Relaxed structures from a DFT study of Nb on Hf's site next to a vacancy of O in HfO2 (P21/c); on the O site with 4 Hf at a mean 2.20 Å

They can include metastable forms, forms that only their symmetry keeps from distorting, and reference structures, such as a clean host or a free molecule. Many lattices were held, and may come from another functional. Learned potentials proposed many of the starting structures, and made any amorphous part.

A supercell with the defect (47 Hf, 1 Nb and 95 O atoms, charge -2, net moment 3 μB), relaxed in HSE06:
143
Lattice="-4.2489 10.3633 -5.2169 4.2489 10.3633 5.2169 11.0918 -5.1816 -5.2374" pbc="T T T"
Nb 7.845 5.541 -8.481
O 5.979 6.577 -7.882
O 6.629 3.801 -7.708
O 6.669 9.05 -7.735
O 8.486 0.879 -7.053
O 3.332 6.025 -7.012
O 8.482 11.238 -7.036
Hf 5.121 4.981 -6.757
Hf 5.094 10.13 -6.762
Hf 7.33 7.495 -6.372
Hf 7.302 2.366 -6.319
Hf 2.191 7.546 -6.304
O 9.041 8.61 -6.071
O 8.988 -1.679 -6.032
O 3.91 3.461 -6.02
O 9.026 3.459 -6.034
O -1.187 8.626 -6.039
O 3.9 8.639 -6.03
O 10.751 -3.824 -5.461
O 10.849 1.259 -5.351
O 10.856 6.437 -5.363
O 5.736 11.635 -5.351
O 5.74 1.25 -5.349
O 0.63 6.426 -5.336
O 5.725 6.441 -5.298
O 0.635 11.614 -5.345
O 10.851 11.596 -5.348
O 6.217 3.913 -5.099
O 1.114 9.107 -5.11
O 6.189 9.135 -5.113
O 8.083 6.854 -4.496
O 8.052 1.711 -4.431
O 2.928 6.908 -4.411
O -2.167 12.105 -4.446
O 2.937 12.081 -4.427
O 8.059 12.082 -4.437
Hf 9.805 -2.407 -4.162
Hf 9.767 2.809 -4.151
Hf 4.663 7.991 -4.152
Hf 9.768 7.978 -4.172
Hf 9.797 13.218 -4.165
Hf 4.65 2.809 -4.147
Hf -0.465 8.01 -4.13
Hf -0.501 13.157 -4.141
Hf 4.649 13.174 -4.146
Hf 6.888 0.207 -3.7
Hf 11.982 0.215 -3.71
Hf 1.755 5.401 -3.691
Hf 6.871 5.399 -3.719
Hf 11.992 5.394 -3.708
Hf 1.756 10.576 -3.694
Hf 6.878 10.589 -3.722
Hf 11.984 10.586 -3.716
Hf 6.883 15.765 -3.694
O 8.594 -0.879 -3.418
O 3.476 4.314 -3.415
O 8.58 4.297 -3.418
O -1.536 9.528 -3.423
O 3.481 9.496 -3.419
O 8.582 9.472 -3.439
O 3.467 14.673 -3.416
O 8.577 14.67 -3.412
O 10.411 6.514 -2.753
O 5.314 1.332 -2.736
O 10.423 1.341 -2.74
O 0.194 6.521 -2.721
O 5.31 6.518 -2.719
O 0.223 11.708 -2.723
O 5.315 11.696 -2.745
O 10.419 11.686 -2.746
O 5.296 16.88 -2.737
O 5.786 -1.341 -2.505
O 0.662 3.841 -2.5
O 5.783 3.848 -2.499
O 10.886 3.852 -2.505
O 0.715 9.031 -2.48
O 5.79 9.024 -2.507
O 10.893 9.026 -2.516
O 0.67 14.218 -2.486
O 5.771 14.206 -2.503
O 2.513 0.866 -1.834
O 7.621 0.872 -1.818
O 2.499 6.053 -1.806
O 7.626 6.072 -1.843
O 12.714 6.057 -1.835
O 2.522 11.244 -1.816
O 7.618 11.231 -1.828
O 2.491 16.411 -1.808
Hf 9.336 10.145 -1.551
Hf -0.913 10.151 -1.554
Hf 4.217 -0.222 -1.532
Hf -0.893 4.959 -1.524
Hf 4.215 4.958 -1.524
Hf 9.332 4.968 -1.542
Hf 4.227 10.146 -1.543
Hf -0.895 15.328 -1.527
Hf 4.208 15.335 -1.532
Hf 1.317 2.337 -1.062
Hf 6.436 2.372 -1.089
Hf 11.557 2.379 -1.091
Hf 1.323 7.563 -1.078
Hf 6.436 7.553 -1.094
Hf 11.561 7.557 -1.098
Hf 1.327 12.734 -1.09
Hf 6.453 12.745 -1.097
Hf 1.304 17.959 -1.067
O 3.047 3.463 -0.817
O 8.148 3.475 -0.808
O 13.219 3.505 -0.81
O 3.05 8.649 -0.803
O 8.153 8.645 -0.818
O 3.046 13.824 -0.805
O 4.872 6.438 -0.113
O 9.977 6.442 -0.137
O 4.884 11.62 -0.139
O 0.195 19.423 0.034
O 0.248 3.947 0.107
O 5.352 3.925 0.11
O 10.454 3.934 0.108
O 0.246 9.093 0.137
O 5.358 9.106 0.095
O 10.455 9.11 0.098
O 0.242 14.279 0.119
O 5.355 14.284 0.111
O 2.067 6.913 0.805
O 7.183 6.894 0.786
O 12.276 6.909 0.783
O 2.075 12.077 0.793
O 7.189 12.08 0.782
O 2.063 17.278 0.807
Hf 3.785 7.999 1.083
Hf 8.901 7.987 1.066
Hf 3.794 13.169 1.08
Hf 5.996 5.398 1.533
Hf 6.011 10.577 1.508
O 2.628 4.345 1.792
O 2.613 9.491 1.815
O 7.733 9.489 1.79
O 2.61 14.67 1.801
O 4.435 6.531 2.498
O 4.459 11.685 2.455
O 4.937 9.039 2.69
Hf 3.376 10.161 3.721
